DFT results

AuSnF₆ [P1̄, no. 2]
functional: r²SCAN+rVV10
rigidity modulus: 11.9 GPa
E-modulus: 32.2 GPa
Poisson's ratio σ: 0.35
mass per unit volume: 6.25 g/cc
bulk modulus B: 34.0 GPa
universal anisotropy: 5.8

PdF5 [C2/c]
functional: r²SCAN+rVV10
theoretical minimum direct band gap: 0.21 eV